Formula; Space group; Case; Method; Remark; Result
NiCo2Fe3; P2/m; -1% isotropic strain within the (100) plane; DFT-LDA; -; "density of states within about 0.4 eV of the Fermi level 0.981 states/eV per atom; spin polarisation near the Fermi level -63.81 %; largest spin moment on one atom 2.688 μB"
In2RuLi; Fm-3m; +4.5% isotropic strain within the (110) plane; SevenNet-0 (machine-learned potential); without LO-TO splitting; top optical phonon 273 cm⁻¹
Sn2Cu3Ni3; R3m; at 6 GPa; WC; -; density of states within about 0.2 eV of the Fermi level 0.444 states/eV per atom
Zn2CaP2; P-3m1; -2% [0001] uniaxial strain; GGA-PBEsol; -; "energy relative to the unstrained cell 2.868 meV/atom; uniaxial stress, positive in tension -2.360 GPa"
MoAl2; I4/mmm; -; PET-MAD-S 1.6 (machine-learned potential); -; "elastic constant C11 119.1 GPa; elastic constant C12 191.1 GPa; elastic constant C13 115.0 GPa; elastic constant C33 205.3 GPa; elastic constant C44 127.4 GPa"
GaPtHf2; Pmmm; -; r²SCAN; doubtful: it includes the strain energy of another functional's geometry; energy of formation -0.72 eV per atom
CuAuCl2; P4/mmm; fixed AgCuCl2 cell; GGA-PBEsol; doubtful; density of states within about 0.2 eV of the Fermi level 0.228 states/eV per atom
VHfO4; R-3m; -; WC; -; "density of states within about 0.2 eV of the Fermi level 0.514 states/eV per atom; spin polarisation near the Fermi level 100 %; largest spin moment on one atom 0.998 μB"
In2B2P3As; Pmm2; -; GGA-PBEsol; -; "lattice constant a 3.565 Å; lattice constant b 7.259 Å; lattice constant c 5.599 Å; density 4.802 g/cm³; mean distance to the nearest neighbour 2.172 Å; shortest distance from In to its first shell of neighbours 2.478 Å"
SnSi3; P-4m2; under +3.6% shear between [100] and [001]; MS2; -; "energy relative to the unstrained cell 5.942 meV/atom; shear stress 2.267 GPa"
Zn3Hg3S5Se; P3m1; +1% isotropic strain within the (0001) plane; GGA-PBEsol; -; volume 23.0 Å³ per atom
WS2; -; atomically thin sheet, in-plane εxx = εyy = +3%; GGA-PBE; -; computed band gap 1.10 eV